DFT results

As2BiMg4O12Sb (Amm2) / r2SCAN+D4 (remark: doubtful: the cell and its end members may not have kept one structure) / formation energy referenced to the Cmcm phases of Mg2BiAsO6 and Mg2SbAsO6: -2.349 meV/atom